AlMe3 adsorbed on α-cristobalite SiO2(101) with 2.4 OSiMe3 and 2.4 OH per nm², adsorbed as the whole molecule, 0.61 per square nanometre / CCSD(T)-corrected RPA+rSE//r2SCAN+rVV10 (remark: not checked against measurements; distant slab atoms move, so it may depend on the cell's size; one of several forms of this termination; counts from the monomer, though the vapour can be largely dimers) / adsorption energy (negative if bound): -0.89 eV